Calculated properties

At the SevenNet-0 (machine-learned potential) level, CaO₆PbZr₂ in P4/mmm shows a lowest optical phonon at the zone centre (negative if imaginary) of -157.2 cm⁻¹. According to PET-MAD-S 1.6 (machine-learned potential), TaNbCN in P3m1 (-3.6% biaxial strain in the (10-10) plane, other dimensions held) has a lowest optical phonon at the zone centre (negative if imaginary) of 104.0 cm⁻¹. According to PET-OMAD-S+D3(BJ) (machine-learned potential), PbSnO2 in P4/nmm (-0.8% biaxial strain in the (001) plane) has a lowest optical phonon at the zone centre (negative if imaginary) of 45.09 cm⁻¹. At the GFN1-xTB (tight binding) level, SnSi2Ge3 in Imm2 (+0.5% uniaxial strain along [001]) shows a lowest optical phonon at the zone centre (negative if imaginary) of 51.88 cm⁻¹. According to PET-OMat-S (machine-learned potential), Pb3CGe2 in P3m1 has a lowest optical phonon at the zone centre (negative if imaginary) of 24.42 cm⁻¹. At the DFT-PBEsol level, Sr2HfTiO6 in I4/m shows a lowest optical phonon at the zone centre (negative if imaginary) of -26.42 cm⁻¹, a mean electronic relative permittivity of 5.251, a long-wavelength refractive index (mean over directions) of 2.292 and a birefringence (extraordinary less ordinary index) of 0.020. At the PET-OMat-S (machine-learned potential) level, Fe₂MnNi₆Pd₃ in Pmm2 shows a lowest optical phonon at the zone centre (negative if imaginary) of 87.69 cm⁻¹. According to rigid-ion Morse (force field), Ca₂O₆TiZr in P4/mmm has a lowest optical phonon at the zone centre (negative if imaginary) of -36.32 cm⁻¹.